Simulation summary

Compound	Symmetry	Case	Functional	Remark	Result
Sb$_6$S$_2$Te$_7$	C2/m	-	hybrid DFT (HSE06)	-	volume 32.8 Å³/atom
Pb₃STeSe	No. 12	-	MACE-MPA-0 (machine-learned potential)	-	shear modulus (Hill average) 20.22 GPa; Young's modulus (Hill average) 51.87 GPa; highest zone-centre vibration of the computed cell 215.9 cm⁻¹; energy of mixing from Pb3STe2 and Pb3SSe2 in the P-3m1 structure 13.49 meV/atom; Poisson's ratio (Hill average) 0.282; longitudinal speed of sound in a polycrystal 2.946 km/s
(100)-oriented LiRuO$_3$ surface	Pnma	10.3 Å thick film	HSEsol	doubtful: it includes the strain energy of another functional's geometry	surface energy 0.73 J/m2
ZrTi$_5$Pt$_4$Ni$_2$	Pm	-	MACE-MPA-0 (machine-learned potential)	doubtful: the cell and its end members may not have kept one structure	energy of mixing from Ti3Pt2Ni and Zr3Pt2Ni in the P21/m structure 9.19 meV/atom
Sc3CoAl3Sn2	P-62m	(10-10) surface, 12.0 Å film	DFT (PBEsol)	-	density of states within about 0.2 eV of the Fermi level 0.575 states/eV per atom
BaLa$_2$Te$_4$	Cmcm	neutral Te monovacancy (V$_{\mathrm{Te}}$) (next to 2 Ba and 2 La), supercell size: 28 atoms	hybrid DFT (HSE06)	-	computed widest gap near the Fermi level 1.319 eV; computed gap between filled and empty levels 0.000 eV
Ti$_3$GaC	Pm$\bar{3}$m	neutral C monovacancy (V$_{\mathrm{C}}$), supercell size: 40 atoms	r2SCAN+SOC	-	density of states within about 0.4 eV of the Fermi level 0.719 states/eV per atom
(110)-oriented PdAuIn$_2$ surface	Fm$\bar{3}$m	9.4 Å thick film	r2SCAN+rVV10	-	surface energy 0.82 J/m2
(010)-oriented La$_2$CoPtGe$_4$ surface	Amm2	6.4 Å thick film	DFT (PBEsol)	-	work function 3.81 eV
CaWO$_4$	C2/c	Hf on the Ca site (Hf$_{\mathrm{Ca}}$), substituted fraction x = 1/4	DFT (r2SCAN)	doubtful: the run may have ended in a false, metastable or unconverged electronic or spin state	substitution energy 2.10 eV
In$_4$Ga$_3$AlSb$_8$	Cm	neutral O at an interstitial site (O$_{\mathrm{i}}$), supercell size: 32 atoms	rMS-RPBEl	-	computed gap between filled and empty levels 0.047 eV
IrWO$_4$	I4$_1$md	-	OFR2	doubtful: it includes the strain energy of another functional's geometry	energy of mixing from IrO2 and WO2 in the P42/mnm structure 14.16 meV/atom
Sc$_6$Ag$_5$Cu	Immm	-	DFT (r2SCAN)	-	lattice constant a 4.791 Å; lattice constant b 6.775 Å; lattice constant c 14.37 Å
Ta2CrB6	P6/mmm	neutral Cr vacancy, 36-atom cell	hybrid DFT (HSE06)	-	density of states within about 0.4 eV of the Fermi level 0.170 states/eV per atom; spin polarisation near the Fermi level -6.34 %
Sr$_2$Cu$_4$InGe$_3$	P$\bar{4}$m2	neutral Cu monovacancy (V$_{\mathrm{Cu}}$) (site 1 of 3), 30-atom simulation cell, with respect to the elemental phases	SevenNet-l3i5 (machine-learned potential)	-	formation energy 0.64 eV
WMo$_2$Ge$_6$	Fmmm	-	DFT-LDA	-	computed band gap 0.00 eV
CaNi$_2$Zn$_3$	P6/mmm	Sn on the Zn site (Sn$_{\mathrm{Zn}}$) (site 1 of 2), 5.56% Sn doping	DFT (PBEsol)	-	density of states within about 0.4 eV of the Fermi level 0.479 states/eV per atom
Sr$_2$Pt$_3$Sn	R$\bar{3}$m	neutral native Pt interstitial (Pt$_{\mathrm{i}}$), supercell size: 24 atoms	DFT-LDA	-	density of states within about 0.4 eV of the Fermi level 0.436 states/eV per atom
LaTiSb$_2$	P4/nmm	neutral Ti on the La site (Ti$_{\mathrm{La}}$), 32-atom simulation cell, with respect to the elemental phases	N12	doubtful: it includes the strain energy of another functional's geometry	formation energy 3.24 eV
(11$\bar{2}$0)-oriented Sc$_4$C$_2$SbTe surface	P$\bar{6}$m2	3.4 Å thick film	hybrid DFT (HSE06)	-	work function 3.13 eV
PtGaSi	P4/nmm	-	MACE-MPA-0 (machine-learned potential)	without LO-TO splitting	highest zone-center phonon 299 cm-1
(001)-oriented TaCo$_2$B$_4$ surface	Immm	6.2 Å thick film	DFT (r2SCAN)	-	mean distance to the nearest neighbour 1.933 Å; distance between the film's outermost nuclei 4.461 Å; shortest distance between two atoms 1.783 Å
Ti$_2$CSi MAX phase	-	neutral C on the Si site (C$_{\mathrm{Si}}$), 32-atom simulation cell, with respect to the elemental phases	DFT (PBEsol)	-	formation energy 3.22 eV
Nb$_2$TiSe$_6$	-	Cl on the Se site (Cl$_{\mathrm{Se}}$) (next to 1 Nb and 2 Ti) in a sheet, substituted fraction x = 1/18	DFT (PBEsol)	-	density of states within about 0.4 eV of the Fermi level 0.431 states/eV per atom